DFT results

HSE06 on r2SCAN geometries predicts that an O atom (bonded to 2 In and 1 Ga; 3.34 Å from the defect) at an O vacancy (charge +2; the missing O was bonded to 2 In and 1 Ga; nearest metals In at 2.1 Å, In at 2.4 Å, Ga at 2.6 Å, Ga at 3.6 Å and In at 3.7 Å) in indium gallium oxide (amorphous, 1 In per 1 Ga) (remark: such values missed their lab check; a learned potential made the glass; includes a lasting rearrangement of the glass) has a quadrupole coupling C_Q of ¹⁷O of 4.32 MHz. HSE06 on r2SCAN geometries gives an O atom (neighbours Ga at 1.86 Å (which has 4 O), In at 2.13 Å (5 O), In at 2.23 Å (5 O), In at 2.31 Å (6 O); 2.62 Å from the defect) at an O vacancy (charge +2; the missing O was bonded to 1 In and 2 Ga; nearest metals Ga at 2.0 Å, In at 2.4 Å, Ga at 2.6 Å, Zn at 2.6 Å and In at 3.2 Å) in amorphous phase of In-Ga-Zn-O with 1:2:1 cation stoichiometry (remark: such values missed their lab check; a learned potential made the glass; includes a lasting rearrangement of the glass) a quadrupole coupling C_Q of ¹⁷O of 2.09 MHz and a field-gradient asymmetry η of 0.80.